When Cu 5-atom cluster on dimerized Si(100)-(2×1) carrying a single Cl on every dimer atom (no reaction with the surface) is calculated with DFT (PBEsol) (remark: the same calculation in r2SCAN+rVV10 missed its lab check; an atom lies within the surface; rests on an intact structure that is metastable against reacting with the surface), the energy of the heaped or upright form less the flat-lying form is -0.02 eV.